Simulation summary

compound; case; theory; length of lattice vector a [Å]; crystallographic density D_x [g/cm³]; avg. NN distance r_NN [Å]; d_min(Te–first shell) [Å]; maximum first-shell bond length around tellurium [Å]; average lateral strain [%]; observed
B1 MgTe; +2% [111] uniaxial strain; PBE+D3(BJ); 5.895; 4.928; 2.947; 2.947; 2.947; -0.470; unstrained MgTe (β, wurtzite, P63mc): density 3.81 g/cm³